Simulation summary

At the HSE06 on r2SCAN geometries level, the nearest metal to an H on metal at an O vacancy holding one H (charge +1) in amorphous In-Ga mixed oxide with a molar In-to-Ga ratio of 2:1 (remark: such values missed their lab check; a learned potential made the glass; some sites aren't minima in HSE06; some sites include a lasting rearrangement of the glass) shows a size of the quadrupole coupling C_Q of ⁷¹Ga (mean over 14 sites where that is Ga) of 16.2 MHz, a size of the quadrupole coupling C_Q of ⁷¹Ga (lowest of 14 sites where that is Ga) of 7.4 MHz, a size of the quadrupole coupling C_Q of ⁷¹Ga (highest of 14 sites where that is Ga) of 25.2 MHz, a scatter (1σ) of the size of the quadrupole coupling C_Q of ⁷¹Ga (over 14 sites where that is Ga) of 6.4 MHz, a size of the quadrupole coupling C_Q of ⁷¹Ga (mean over the 7 sites where it's bonded to 3 O and 1 H) of 20.4 MHz and a size of the quadrupole coupling C_Q of ⁷¹Ga (mean over the 6 sites where it's bonded to 4 O and 1 H) of 12.8 MHz.

According to r2SCAN, a metal with a share of the trapped electrons at an O vacancy holding one H (charge -1; with two electrons trapped on metals) in amorphous 3:1:1 indium-gallium-zinc oxide (remark: such values missed their lab check; a learned potential made the glass; most sites may ionize in a larger cell; some sites aren't minima in HSE06; some sites include a lasting rearrangement of the glass; most sites are probably less stable than at charge +1) has a size of the quadrupole coupling C_Q of ⁷¹Ga (mean over 14 sites where that is Ga) of 18.8 MHz, a size of the quadrupole coupling C_Q of ⁷¹Ga (lowest of 14 sites where that is Ga) of 10.1 MHz, a size of the quadrupole coupling C_Q of ⁷¹Ga (highest of 14 sites where that is Ga) of 35.6 MHz and a scatter (1σ) of the size of the quadrupole coupling C_Q of ⁷¹Ga (over 14 sites where that is Ga) of 6.9 MHz.